The Hf-Zr pair (Hf$_{Si}$–Zr$_{Si}$) in α-quartz silicon(IV) oxide (P3$_2$21, No. 154) (charge +1, spin 1/2, about C1 symmetry, nucleus: Hf with 4 O at 1.90 to 2.08 Å, part of the defect, 2.08 Å from the atom with the most spin) was studied in DD-PBE0 on HSE06 geometries, where its ∫(ρ↑ − ρ↓) dV over the atom's Voronoi cell equals -0.002 electrons.
Within DD-PBE0 on HSE06 geometries, Te on O's site in monoclinic HfO2 (P21/c) (charge -1, spin 1/2, on the O site with 3 Hf at a mean 2.08 Å, about C1 symmetry, nucleus: Hf with 7 O at 2.05 to 2.24 Å, 3.45 Å from the atom with the most spin) is found to have a ∫(ρ↑ − ρ↓) dV over the atom's Voronoi cell of 0.011 electrons.
Within r²SCAN on HSE06 geometries, the Ca-Ti pair (Ca$_{Ga}$–Ti$_{Ga}$) in beta-gallium sesquioxide (charge +1, spin 1/2, on the Ga site with 6 O at a mean 2.00 Å and the Ga site with 6 O at a mean 2.00 Å, about C1 symmetry, nucleus: Ca with 6 O at 2.14 to 2.30 Å, part of the defect, 2.3 Å from the atom with the most spin) is found to have a ∫(ρ↑ − ρ↓) dV over the atom's Voronoi cell of -0.003 electrons.
Within r²SCAN on HSE06 geometries, the Cl-Sr pair (Cl$_{O}$–Sr$_{Zr}$) in m-zirconium(IV) oxide (charge -2, spin 1/2, on the O site with 3 Zr at a mean 2.09 Å, about C1 symmetry, nucleus: Zr with 7 O at 2.06 to 2.30 Å, 3.09 Å from the atom with the most spin) is found to have a ∫(ρ↑ − ρ↓) dV over the atom's Voronoi cell of 0.189 electrons.
Within PBEsol on HSE06 geometries, an Ir interstitial in alpha-aluminum(III) oxide (charge 0, spin 1/2, about C1 symmetry, nucleus: Al with 5 O at 1.80 to 2.02 Å, 2.4 Å from the atom with the most spin) (remark: this charge is never the stable one) is found to have a ∫(ρ↑ − ρ↓) dV over the atom's Voronoi cell of -0.007 electrons.
La-site Sn in hexagonal lanthanum sesquioxide (charge 0, spin 1/2, about C3v symmetry, nucleus: La with 7 O at 2.35 to 2.71 Å, 3.63 Å from the atom with the most spin, mean of 3 alike) was studied in DFT-HSE06 (remark: this charge is never the stable one), where its ∫(ρ↑ − ρ↓) dV over the atom's Voronoi cell equals 0.003 electrons and its d-orbital spin population in the atom's PAW sphere equals 0.001 electrons.
Within DFT-HSE06, Y on Al's site next to Zr on Al's site in wurtzite AlN (P63mc) (charge -1, spin 1, about Cs symmetry, nucleus: Al with 4 N at 1.83 to 1.90 Å, 3.2 Å from the atom with the most spin, mean of 2 alike) (remark: sensitive to the k-mesh) is found to have a ∫(ρ↑ − ρ↓) dV over the atom's Voronoi cell of 0.014 electrons, a l = 0 projected spin population in the atom's PAW sphere of 0.003 electrons, a PAW-sphere p spin population of the atom of 0.004 electrons and a d-orbital spin population in the atom's PAW sphere of 0.001 electrons.
Within PBEsol on HSE06 geometries, the Sn-vacancy pair (Sn$_{Ge}$–V$_{Si}$) in zinc-blende SiGe (F-43m, No. 216) (an ordered alloy, charge 0, spin 1, about C3v symmetry, nucleus: Ge with 3 Si at 2.40 to 2.45 Å, with the most spin, mean of 3 alike) (remark: the ground state is unsure; probably depends on the cell's size) is found to have a ∫(ρ↑ − ρ↓) dV over the atom's Voronoi cell of 0.177 electrons.
A substitutional Pt dopant in germanium-I (at the measured lattice, charge -1, spin 1/2, about Cs symmetry, nucleus: Ge with 1 Pt at 2.37 Å and 3 Ge at 2.40 to 2.49 Å, 2.37 Å from the atom with the most spin) was studied in r²SCAN on HSE06 geometries (remark: sensitive to the k-mesh), where its ∫(ρ↑ − ρ↓) dV over the atom's Voronoi cell equals -0.003 electrons.
Within DD-PBE0 on HSE06 geometries, the O-Ti pair (O$_{C}$–Ti$_{Si}$) in 4H-carborundum (4H polytype, charge -1, spin 1/2, on the hexagonal site of C and the quasi-cubic site of Si, about Cs symmetry, nucleus: Si with 3 C at 1.88 to 1.93 Å and 1 Ti at 2.61 Å, 2.61 Å from the atom with the most spin) is found to have a ∫(ρ↑ − ρ↓) dV over the atom's Voronoi cell of 0.011 electrons.
Within DD-PBE0 on HSE06 geometries, the C-Y pair (C$_{O}$–Y$_{Hf}$) in HfZrO$_4$ (hafnium zirconate) (Pc, No. 7) (polar orthorhombic phase, Hf and Zr in alternate (001) planes, charge 0, spin 1/2, on the O site with 2 Hf and 2 Zr at a mean 2.19 Å, about C1 symmetry, nucleus: Hf with 6 O at 2.07 to 2.24 Å and 1 C at 2.41 Å, 2.41 Å from the atom with the most spin) (remark: this charge is never the stable one) is found to have a ∫(ρ↑ − ρ↓) dV over the atom's Voronoi cell of 0.051 electrons.
Within DD-PBE0 on HSE06 geometries, interstitial Ir in wurtzite GaN (P63mc) (charge 0, spin 1/2, about Cs symmetry, nucleus: Ir with 3 N at 1.99 to 2.44 Å and 5 Ga at 2.21 to 2.58 Å, part of the defect and with the most spin) is found to have a ∫(ρ↑ − ρ↓) dV over the atom's Voronoi cell of 0.498 electrons.
Within r²SCAN on HSE06 geometries, Ga on As's site next to Ga on As's site in zinc-blende GaAs (F-43m) (charge +1, spin 1/2, about Cs symmetry, nucleus: Ga with 2 As at 2.42 Å and 2 Ga at 2.43 to 2.63 Å, 2.63 Å from the atom with the most spin) (remark: the ground state is unsure) is found to have a ∫(ρ↑ − ρ↓) dV over the atom's Voronoi cell of 0.002 electrons.
Within r²SCAN on HSE06 geometries, the C-vacancy pair (C$_{B}$–V$_{B}$) in hexagonal boron nitride (at the measured lattice, charge 0, spin 1, about Cs symmetry, nucleus: C with 3 N at 1.30 to 1.40 Å, part of the defect, 3.97 Å from the atom with the most spin) (remark: not fully relaxed) is found to have a ∫(ρ↑ − ρ↓) dV over the atom's Voronoi cell of -0.007 electrons.
Within PBEsol on HSE06 geometries, the B-Ti pair (B$_{Si}$–Ti$_{Si}$) in β-trisilicon tetranitride (charge 0, spin 1/2, about Cs symmetry, nucleus: Si with 4 N at 1.70 to 1.78 Å, 1.78 Å from the atom with the most spin) is found to have a ∫(ρ↑ − ρ↓) dV over the atom's Voronoi cell of 0.005 electrons.
Ir on Sn's site in rutile SnO2 (P42/mnm) (charge +2, spin 1/2, about D2h symmetry, nucleus: Sn with 6 O at 2.04 to 2.24 Å, 3.77 Å from the atom with the most spin, mean of 4 alike) was studied in DFT-HSE06, where its ∫(ρ↑ − ρ↓) dV over the atom's Voronoi cell equals 0.002 electrons, its PAW-sphere p spin population of the atom equals 0.001 electrons and its d-orbital spin population in the atom's PAW sphere equals 0.002 electrons.
Within r²SCAN on HSE06 geometries, In-site Au in bixbyite diindium trioxide (charge +1, spin 1/2, on the In site with 6 O at a mean 2.18 Å, about Ci symmetry, nucleus: In with 6 O at 2.13 to 2.23 Å, 3.87 Å from the atom with the most spin, mean of 2 alike) (remark: this charge is never the stable one) is found to have a ∫(ρ↑ − ρ↓) dV over the atom's Voronoi cell of 0.002 electrons.
Within DFT-HSE06, the As-S pair (As$_{Si}$–S$_{Si}$) in c-elemental silicon (charge 0, spin 1/2, about Cs symmetry, nucleus: Si with 1 S at 2.30 Å and 3 Si at 2.33 to 2.35 Å, with the most spin, mean of 2 alike) (remark: the cell is far too small for this state) is found to have a ∫(ρ↑ − ρ↓) dV over the atom's Voronoi cell of 0.094 electrons, a l = 0 projected spin population in the atom's PAW sphere of 0.004 electrons, a PAW-sphere p spin population of the atom of 0.030 electrons and a d-orbital spin population in the atom's PAW sphere of 0.001 electrons.
Mn on C's site in C (Fd-3m) (charge 0, spin 1/2, about D2d symmetry, nucleus: Mn with 12 C at 1.76 to 2.57 Å, part of the defect and with the most spin) was studied in PBEsol on HSE06 geometries, where its ∫(ρ↑ − ρ↓) dV over the atom's Voronoi cell equals 0.964 electrons.
Within DFT-HSE06, the vacancy-H pair (V$_{O}$–H$_{i}$) in zircon-type ZrSiO$_4$ (charge 0, spin 1/2, about Cs symmetry, nucleus: Si with 4 O at 1.63 Å, 3.62 Å from the atom with the most spin) (remark: this charge is never the stable one) is found to have a ∫(ρ↑ − ρ↓) dV over the atom's Voronoi cell of 0.007 electrons, a l = 0 projected spin population in the atom's PAW sphere of 0.003 electrons, a PAW-sphere p spin population of the atom of 0.001 electrons and a d-orbital spin population in the atom's PAW sphere of 0.002 electrons.
Fe on Y's site in cubic Y2O3 (Ia-3) (charge +1, spin 2, on the Y site with 6 O at a mean 2.28 Å, about Ci symmetry, nucleus: Y with 6 O at 2.23 to 2.33 Å, 4.01 Å from the atom with the most spin, mean of 2 alike) was studied in r²SCAN on HSE06 geometries, where its ∫(ρ↑ − ρ↓) dV over the atom's Voronoi cell equals 0.003 electrons.
Within DFT-HSE06, Hf-site Bi in hafnon (hafnium(IV) silicate) (charge 0, spin 1/2, about D2d symmetry, nucleus: Si with 4 O at 1.62 to 1.63 Å, 3.67 Å from the atom with the most spin, mean of 4 alike) is found to have a ∫(ρ↑ − ρ↓) dV over the atom's Voronoi cell of 0.003 electrons, a l = 0 projected spin population in the atom's PAW sphere of 0.001 electrons, a PAW-sphere p spin population of the atom of 0.002 electrons and a d-orbital spin population in the atom's PAW sphere of 0.002 electrons.